First-principles data

Within r2SCAN, ScRhZn [No. 189] is found to have an unscreened intraband plasma energy of 3.05 eV, a minimum unscreened plasma energy over polarizations of 2.94 eV, a lowest plasmon energy ħω_pl of 12.15 eV, a solar absorptance αs (opaque) of 41 %, a fraction of daylight transmitted by a 10-nm-thick film of 28 % and a width of the energy range where the principal components of Re ε differ in sign of 0.00 eV.
Within r2SCAN, Pd2CuZn3 [No. 164] is found to have an unscreened intraband plasma energy of 7.24 eV, a minimum unscreened plasma energy over polarizations of 6.69 eV, a lowest plasmon energy ħω_pl of 12.85 eV, a localised surface plasmon Q factor (−ε1/ε2) for 633 nm light of 3.5, a solar absorptance αs (opaque) of 20 % and a fraction of daylight transmitted by a 10-nm-thick film of 56 %.
Within r2SCAN, LaAu8Ga4 [No. 139] is found to have an unscreened intraband plasma energy of 5.41 eV, a minimum unscreened plasma energy over polarizations of 4.94 eV, a lowest plasmon energy ħω_pl of 11.42 eV, a localised surface plasmon Q factor (−ε1/ε2) for 633 nm light of 1.0, a solar absorptance αs (opaque) of 27 % and a fraction of daylight transmitted by a 10-nm-thick film of 27 %.
Within r2SCAN, Nb5H4 [No. 87] is found to have an unscreened intraband plasma energy of 4.15 eV, a lowest plasmon energy ħω_pl of 21.19 eV, a solar absorptance αs (opaque) of 42 %, a fraction of daylight transmitted by a 10-nm-thick film of 21 %, a width of the energy range where the principal components of Re ε differ in sign of 0.00 eV and an average interband contribution to Im(ε) in the 800–2500 nm range of 40.